Calculated properties

Crystal	Symmetry	System	Method	Result
OV	R-3, No. 148	double counting: following, bands: r2scan, kelvin: 600	r2SCAN+DMFT at 600 K, paramagnetic, with an assumed rate for phonons	resistivity at 600 K by DMFT 267 μΩ cm; Seebeck coefficient at 600 K by DMFT -4 μV/K
O6Ru2Ti	P21/c, No. 14	double counting: following, bands: r2scan, kelvin: 600	r2SCAN+DMFT at 600 K, paramagnetic, with an assumed rate for phonons	resistivity at 600 K by DMFT 201 μΩ cm
FeMn3	Pmmm, No. 47	-	r2SCAN+DMFT at 600 K with a fixed double counting, paramagnetic, with an assumed rate for phonons	resistivity at 600 K by DMFT 99 μΩ cm; paramagnet's Seebeck coefficient at 600 K by DMFT 0.0 μV/K
Cu7Mn	C2/m, No. 12	-	r2SCAN+DMFT at 600 K with a fixed double counting, paramagnetic, with an assumed rate for phonons	resistivity at 600 K by DMFT 69 μΩ cm; Seebeck coefficient at 600 K by DMFT 27 μV/K